DFT results

## Cu2Pd6Fe [C2/m]
DFT-r2SCAN results
magnetic moment per atom: 0.6 μB per atom

## NpP2S6 [P42/m]
r²SCAN+rVV10 results
magnetic moment per atom: 0.0 μB per atom

## Cr3CoTe8 [C2/m]
r²SCAN+rVV10 results
average volume per atom: 25 A^3/atom

## La2MgZn3 [P-3m1]
DFT-r2SCAN results
lanthanum 5d occupation number per atom: 3.1
barycentre of the filled part of the La 5d band referenced to the Fermi energy: -1.73 eV
lanthanum 4f occupation number per atom: 0.2
barycentre of the filled part of the La 4f band referenced to the Fermi energy: -1.01 eV
zinc 3d occupation number per atom: 9.9
barycentre of the filled part of the Zn 3d band referenced to the Fermi energy: -7.27 eV

## CuPd12Cr3 [P4/mmm]
DFT-r2SCAN results
G-modulus: 54.9 GPa
tensile modulus: 149 GPa
Poisson ratio (ν): 0.35
ρ: 10.6 g/cc
hydrostatic bulk modulus: 170 GPa
A^U: 1.1

## Y2SCl4 [C2/c]
DFT-r2SCAN results
shortest Y–Cl distance: 2.70 Å
shortest Y–S distance: 2.74 Å

## Sc2EuTe4 [P2/m]
r²SCAN+rVV10 results
average volume per atom: 32 A^3/atom

## PdPt [I41/amd]
r²SCAN with spin–orbit coupling results
magnetic anisotropy energy density: -3.71 MJ/m³
E_MAE: -0.35 meV per magnetic atom
spin part of the magnetisation: 0.34 T

## FrAcF4 [P4/mmm]
DFT-r2SCAN results
energy above the hull (EAH): 10 meV/atom
ρ: 6.70 g/cc
formation energy with SOC: -3.959 eV per atom

## GaNbHf [P4/nmm]
DFT-r2SCAN results
Fermi-level density of states: 0.73 per eV per atom

## C16H17N [P21]
DFT-HSE06 results
calculated smallest valence-to-conduction band separation at the same k-point: 4.98 eV
calculated band gap with SOC: 4.98 eV

## Pt4TaHf [C2/m]
DFT-r2SCAN results
Fermi-level DOS including spin-orbit effects: 0.29 per eV per atom
cohesive energy with SOC: 6.64 eV per atom